{"compound": "Ag₄CuGaAs", "space_group": "P4/mmm", "method": "r2SCAN meta-GGA", "density of states N(E) averaged over approximately E_F ± 0.2 eV [states/eV per atom]": 0.326}